Computed values

crystal; space group; case; method; ionization potential [eV]
Pb2 S1 Se1; I41/amd; (110) slab, 8.5 Å film; optB88-vdW; 4.70